## AlSe2 (space group C2/m)
r2SCAN+rVV10 results
electron effective mass along an axis tilted 33 degrees from [101]: 0.19 m_0
conduction-band effective mass along b: 0.47 m_0
electron effective mass along an axis tilted 14 degrees from [10−1]: 0.53 m_0

## Sr5Mn2N6 (space group C2/c)
DFT-r2SCAN results
electron mass 6° off the ab-plane normal: 0.60 m_0
conduction-band effective mass at 6° from the a axis: 0.71 m_0
conduction-band effective mass along b: 2.0 m_0

## Bi4Nb2O11 (space group P-1)
DFT-r2SCAN results
electron effective mass at 4° from the normal to the ac plane: 0.76 m_0
electron effective mass at 4° from the c axis: 2.2 m_0

## K2Co(NO2)2Cl2 (space group P-1)
r2SCAN+U results
conduction-band effective mass at 5° from the a axis: 8.9 m_0
electron effective mass along [01−1]: 29 m_0

## BaGa2Po4 (space group I422)
r2SCAN+rVV10 results
conduction-band effective mass parallel to the ab plane: 0.19 m_0
electron effective mass along the c axis: 0.21 m_0

## aluminium tantalate (AlTaO4) (space group Pnc2)
DFT-r2SCAN results
electron effective mass along the c axis: 3.0 m_0
electron effective mass along the a axis: 4.5 m_0
conduction-band effective mass along b: 6.8 m_0

## Ba2As3 (space group P21/c)
r2SCAN+rVV10 results
conduction-band effective mass at 27° from the a axis: 0.63 m_0
conduction-band effective mass along b: 1.0 m_0
electron effective mass along an axis tilted 4 degrees from [101]: 1.0 m_0

## RbPb2NpBr8 (space group P2/m)
r2SCAN+rVV10 results
conduction-band effective mass along b: 10 m_0
electron effective mass along [101]: 24 m_0
electron effective mass along [10−1]: 32 m_0

## RbLiCN2 (space group P2/c)
DFT-r2SCAN results
electron effective mass perpendicular to the ab plane: 0.69 m_0
conduction-band effective mass along b: 0.90 m_0
electron effective mass along the a axis: 1.1 m_0

## BaTi2F10 (space group C2/c)
DFT-r2SCAN results
conduction-band effective mass at 11° from the a axis: 3.8 m_0
electron mass 11° off the ab-plane normal: 9.5 m_0

## Nb2CoIrGe2 (space group Pm)
DFT-r2SCAN results
m_n* at 17° to the bc-plane normal: 0.28 m_0
conduction-band effective mass along b: 0.29 m_0
electron effective mass at 17° from the c axis: 0.30 m_0

## CsMo(SO4)2 (space group P-3)
r2SCAN+U results
conduction-band effective mass parallel to the ab plane: 5.5 m_0

## silver orthophosphate (Ag3PO4) (space group C2/c)
DFT-r2SCAN results
electron mass 10° off the ab-plane normal: 0.40 m_0
conduction-band effective mass along b: 0.62 m_0
conduction-band effective mass at 10° from the a axis: 0.96 m_0

## AlH3 (space group Cmcm)
DFT-r2SCAN results
electron effective mass along the a axis: 0.45 m_0
conduction-band effective mass along b: 0.48 m_0
electron effective mass along the c axis: 1.2 m_0

## PbRhPuO6 (space group P-31c)
DFT-r2SCAN results
conduction-band effective mass parallel to the ab plane: 4.8 m_0

## C8H8S4 (space group P21/c)
r2SCAN+rVV10 results
electron mass 2° off the ab-plane normal: 2.3 m_0
conduction-band effective mass along b: 2.4 m_0
conduction-band effective mass at 2° from the a axis: 5.5 m_0